Computed values

substitutionally W-doped MgZnO2 (Pmc21), W_Mg on 3.12% of the Mg sites, 6.6×10²⁰ cm⁻³, ordered alloy, charge-neutral dopants repeated periodically, cell at the pristine-host r2SCAN lattice, dopant site symmetry m (Cs), spin-orbit omitted
functional: LAK on r²SCAN geometries
remark: not checked against measurements
calculated E_g (undoped host): 2.854 eV

2H-stacked WS2 (P63/mmc) in which fluorine substitutes for 1% of the sulfur atoms (impurity density 3.7×10²⁰ cm⁻³), bulk layered, fixed cell of the undoped crystal (r2SCAN+rVV10), periodic neutral dopants, mirror-only m site, SOC excluded
functional: TASK on r²SCAN+rVV10 geometries
remark: not checked against measurements
calculated E_g (undoped host): 1.373 eV

2H-stacked MoS2 (P63/mmc) in which chlorine substitutes for 1% of the sulfur atoms (impurity density 3.7×10²⁰ cm⁻³), bulk layered, fixed cell of the undoped crystal (r2SCAN+rVV10), periodic neutral dopants, mirror-only m site, SOC excluded
functional: TASK on r²SCAN+rVV10 geometries
remark: not checked against measurements; the band edge that is followed isn't the host's outermost in this method
calculated E_g (undoped host): 1.226 eV

AlP (F-43m) with Cd on 3.12% of the Al sites (7.6×10²⁰ cm⁻³), periodic array of neutral dopants, at the undoped r2SCAN lattice, no spin-orbit coupling
functional: HSE06 on r²SCAN geometries
remark: not checked against measurements
calculated E_g (undoped host): 2.285 eV